Within DFT-PBE, ZrAu2 [I4/mmm] is found to have a volume of 19.0 Å³ per atom.
Within DFT (LDA), Sr2TiHfO6 [P4mm] is found to have a shear modulus (Hill average) of 97.23 GPa, a Young's modulus (Hill average) of 245.7 GPa, an elastic constant C11 of 330.8 GPa, an elastic constant C12 of 133.2 GPa and an elastic constant C13 of 97.74 GPa.
Sn2Si2CGe3 [Amm2] was studied in PET-OMat-S (machine-learned potential), where its bulk modulus equals 63 GPa.
A sheet of MnFeBr4 was studied in DFT-HSE06, where its largest spin moment on one atom equals 4.516 μB.
SnSi2GeO8 [P-1] was studied in PBE0, where its theoretical smallest direct gap equals 5.271 eV.
Within DFT-PBE, Fe4Co3Ni [Im-3m] (+2% [111] uniaxial strain) is found to have a volume of 11.6 Å³ per atom.
A sheet of triniobium octachloride was studied in DFT (LDA) (remark: doubtful: the average over energy may be far from the value at the Fermi level itself, and can even change the other way), where its density of states within about 0.2 eV of the Fermi level equals 0.477 states/eV per atom.
Mg2Cd2S3Se [Cmmm] was studied in PBEsol+D3(BJ), where its lowest optical phonon at the zone centre (negative if imaginary) equals 23.82 cm⁻¹.